{"compound": "Al(C2H5)3_ad → Al(C2H5)2_ad + C2H5_ad on I-precovered Al3Ta(110) (Al-term., 5.0 I_ad/nm²)", "system": "periodic surface cell of 1.4 square nanometres", "method": "rev-vdW-DF2", "remark": "the saddle has no imaginary mode on a rigid slab", "Al-C bond length in the transition state (breaking bond) [Å]": 3.14, "net Bader charge on the adsorbate in the activated complex [e]": -0.01, "zero-point energy correction to the forward activation energy [eV]": 0.02}
{"compound": "Al(CH3)2Cl* → Al(CH3)Cl* + CH3* on the Al/Ir-terminated IrAl(110) surface with 3.9 preadsorbed Al atoms/nm²", "system": "periodic surface cell of 1.02 square nanometres", "method": "rev-vdW-DF2", "remark": "the saddle is mainly another motion than the bond's breaking; further bonds break past the saddle", "Al-C bond length in the transition state (breaking bond) [Å]": 2.06, "rigid-slab imaginary frequency at the first-order saddle point, given as a positive number [1/cm]": 106, "net Bader charge on the adsorbate in the activated complex [e]": -0.88, "zero-point energy correction to the forward activation energy [eV]": -0.02}